{"compound": "SnSi3Ge4", "space_group": "Cm", "method": "GFN1-xTB (tight binding)", "E_rel (reference: Cm ordering, 33% unlike pairs) [meV atom⁻¹]": 13.10}
{"compound": "Sn4S5Se3", "space_group": "Cm", "system": "Cm order with 46% unlike pairs", "method": "r²SCAN+D3(BJ)", "remark": "doubtful: it includes the strain energy of another functional's geometry", "E_rel (reference: Cm ordering, 33% unlike pairs) [meV atom⁻¹]": -4.246}
{"compound": "Hf4Se5Te3", "space_group": "Cm", "system": "54% unlike-species pairs, Cm ordering", "method": "optB88-vdW", "remark": "doubtful: it includes the strain energy of another functional's geometry", "E_rel (reference: Cm ordering, 33% unlike pairs) [meV atom⁻¹]": -2.591}